r²SCAN run on hexagonal Pd2Si3 (space group P6_3/mmc) finished: average interband ε₂ between 800 and 2500 nm = 19
r²SCAN run on tetragonal MgAg6Ga (space group P4/mmm) finished: average interband ε₂ between 800 and 2500 nm = 30
r²SCAN run on orthorhombic SrGaGe (space group Imm2) finished: average interband ε₂ between 800 and 2500 nm = 16
r²SCAN run on hexagonal La5In (space group P-62m) finished: average interband ε₂ between 800 and 2500 nm = 62
r²SCAN run on Ti3Ru2Ag (space group P4/mmm) finished: average interband ε₂ between 800 and 2500 nm = 31
r²SCAN run on monoclinic Ag6Se2F (space group C2/m) finished: average interband ε₂ between 800 and 2500 nm = 5.7
r²SCAN run on tetragonal YVSi (space group P4/nmm) finished: average interband ε₂ between 800 and 2500 nm = 21
r²SCAN run on Ta3V8Ir (space group R3m) finished: average interband ε₂ between 800 and 2500 nm = 48
r²SCAN run on orthorhombic Ba2Pd2Au (space group Immm) finished: average interband ε₂ between 800 and 2500 nm = 19
r²SCAN run on orthorhombic Zr4RhC2 (space group Cmcm) finished: average interband ε₂ between 800 and 2500 nm = 42
r²SCAN run on orthorhombic Ti2Ir (space group Cmcm) finished: average interband ε₂ between 800 and 2500 nm = 40
r²SCAN run on tetragonal Y2Ir4AlGe3 (space group P-4m2) finished: average interband ε₂ between 800 and 2500 nm = 31
r²SCAN run on orthorhombic Hf5Ru6Al (space group Immm) finished: average interband ε₂ between 800 and 2500 nm = 18
r²SCAN run on orthorhombic CaThB8 (space group Cmmm) finished: average interband ε₂ between 800 and 2500 nm = 18
r²SCAN run on orthorhombic Cu4Au3Ga (space group Immm) finished: average interband ε₂ between 800 and 2500 nm = 53
r²SCAN run on ZrPd3Ge2 (space group Pmc21) finished: average interband ε₂ between 800 and 2500 nm = 34
r²SCAN run on monoclinic Ce6B2C3Br3 (space group P2/m) finished: average interband ε₂ between 800 and 2500 nm = 15
r²SCAN run on Sc3Ni4Ga2 (space group C2/m) finished: average interband ε₂ between 800 and 2500 nm = 37
r²SCAN run on WRh2 (space group Pnma) finished: average interband ε₂ between 800 and 2500 nm = 57
r²SCAN run on BaMg3Ga2 (space group Immm) finished: average interband ε₂ between 800 and 2500 nm = 23
r²SCAN run on PtZnGa (space group P42/mmc) finished: average interband ε₂ between 800 and 2500 nm = 40
r²SCAN+rVV10 run on BiZr2Se6 (space group C2/m) finished: average interband ε₂ between 800 and 2500 nm = 7.2
r²SCAN run on orthorhombic SrLa2Pd4As4 (space group Pmmm) finished: average interband ε₂ between 800 and 2500 nm = 22
r²SCAN run on hexagonal NdRh3Si2 (space group P6/mmm) finished: average interband ε₂ between 800 and 2500 nm = 28